First-principles data

With DFT (PBEsol), we obtain for the band of the Si-O stretch of OH bonded to Si (mixed with the motion of the slab's own bonds; bend of OH bonded to Si; the higher in wavenumber of 2 such; 6 modes per cell) at the reacting site before the step O-MoOCl3* + NH3 → O-MoOCl2(NH2)* + HCl (earlier: MoOCl4 binds at O-H and loses Cl as HCl) on SiO2(101) (α-cristobalite, 4.9 single silanols/nm²) (A_cell = 1.6 nm²) (remark: such values missed their lab check in r2SCAN+rVV10) a harmonic wavenumber (intensity-weighted mean) of 957 cm-1. With r2SCAN+rVV10, we obtain for the band of the N-H stretch of weakly hydrogen-bonded NH bonded to Ru and Si (one mode per cell) at the reacting site after the step N-H* + RuCp2 → N-Ru(C5H5)* + CpH on β-Si3N4(0001) with 6.0 NH2 and 6.0 NH per nm² (1.5 nm² cell) (remark: such values missed their lab check in r2SCAN+rVV10; the product may have lower forms) a harmonic wavenumber of 3532 cm-1 and a harmonic wavenumber with D in place of H of 2585 cm-1.